First-principles data

crystal, symmetry, system, theory, "near-Fermi-level density of states (DOS, window half-width ≈ 0.2 eV) [states/eV per atom]"
(100)-oriented Pd2PtSn2 surface, Cmc2_1, 8.6 Å film, hybrid DFT (HSE06), 0.390
(010)-oriented Sr2Pd2Ga surface, C2/c, 11.9 Å film, DFT-PBEsol, 0.531